Simulation summary

BeCdSn2P4 (space group I-4), electrons
functional: r2SCAN + SOC
absolute Seebeck coefficient S(T = 300 K) at doping level N = 1e+18 cm⁻³: -410 μV/K
absolute Seebeck coefficient S(T = 300 K) at doping level N = 1e+19 cm⁻³: -220 μV/K
absolute Seebeck coefficient S(T = 300 K) at doping level N = 1e+20 cm⁻³: -79 μV/K
absolute Seebeck coefficient S(T = 300 K) at doping level N = 1e+21 cm⁻³: -51 μV/K

La6MgSn2S14 (space group P3), holes
functional: r2SCAN + SOC
absolute Seebeck coefficient S(T = 300 K) at doping level N = 1e+18 cm⁻³: 482 μV/K
absolute Seebeck coefficient S(T = 300 K) at doping level N = 1e+19 cm⁻³: 288 μV/K
absolute Seebeck coefficient S(T = 300 K) at doping level N = 1e+20 cm⁻³: 130 μV/K
absolute Seebeck coefficient S(T = 300 K) at doping level N = 1e+21 cm⁻³: 43 μV/K

monoclinic Ca<sub>3</sub>Ga<sub>2</sub>P<sub>4</sub> (space group No. 15), electron transport
functional: r2SCAN + SOC
absolute Seebeck coefficient S(T = 300 K) at doping level N = 1e+18 cm⁻³: -542 μV/K
absolute Seebeck coefficient S(T = 300 K) at doping level N = 1e+19 cm⁻³: -352 μV/K
absolute Seebeck coefficient S(T = 300 K) at doping level N = 1e+20 cm⁻³: -208 μV/K
absolute Seebeck coefficient S(T = 300 K) at doping level N = 1e+21 cm⁻³: -99 μV/K

triclinic tribarium tungstate (space group No. 2), electron transport
functional: HSE06 + SOC
absolute Seebeck coefficient S(T = 300 K) at doping level N = 1e+18 cm⁻³: -552 μV/K
absolute Seebeck coefficient S(T = 300 K) at doping level N = 1e+19 cm⁻³: -356 μV/K
absolute Seebeck coefficient S(T = 300 K) at doping level N = 1e+20 cm⁻³: -175 μV/K
absolute Seebeck coefficient S(T = 300 K) at doping level N = 1e+21 cm⁻³: -55 μV/K

hexagonal Ba<sub>2</sub>Ge<sub>5</sub>O<sub>18</sub>Si<sub>3</sub> (space group No. 174), mobile holes (h⁺)
functional: r2SCAN + SOC
absolute Seebeck coefficient S(T = 300 K) at doping level N = 1e+18 cm⁻³: 706 μV/K
absolute Seebeck coefficient S(T = 300 K) at doping level N = 1e+19 cm⁻³: 507 μV/K
absolute Seebeck coefficient S(T = 300 K) at doping level N = 1e+20 cm⁻³: 309 μV/K
absolute Seebeck coefficient S(T = 300 K) at doping level N = 1e+21 cm⁻³: 110 μV/K

Cs2CdFe(CN)6 (space group Fm-3m), electrons
functional: r2SCAN + SOC
absolute Seebeck coefficient S(T = 300 K) at doping level N = 1e+18 cm⁻³: -740 μV/K
absolute Seebeck coefficient S(T = 300 K) at doping level N = 1e+19 cm⁻³: -541 μV/K
absolute Seebeck coefficient S(T = 300 K) at doping level N = 1e+20 cm⁻³: -343 μV/K
absolute Seebeck coefficient S(T = 300 K) at doping level N = 1e+21 cm⁻³: -146 μV/K

monoclinic Hg<sub>2</sub>MgTe<sub>3</sub> (space group No. 9), electron transport
functional: HSE06 + SOC
absolute Seebeck coefficient S(T = 300 K) at doping level N = 1e+18 cm⁻³: -176 μV/K
absolute Seebeck coefficient S(T = 300 K) at doping level N = 1e+19 cm⁻³: -56 μV/K

rhombohedral Bi<sub>3</sub>InO<sub>6</sub> (space group No. 148), mobile holes (h⁺)
functional: HSE06 + SOC
absolute Seebeck coefficient S(T = 300 K) at doping level N = 1e+18 cm⁻³: 726 μV/K
absolute Seebeck coefficient S(T = 300 K) at doping level N = 1e+19 cm⁻³: 528 μV/K
absolute Seebeck coefficient S(T = 300 K) at doping level N = 1e+20 cm⁻³: 330 μV/K
absolute Seebeck coefficient S(T = 300 K) at doping level N = 1e+21 cm⁻³: 133 μV/K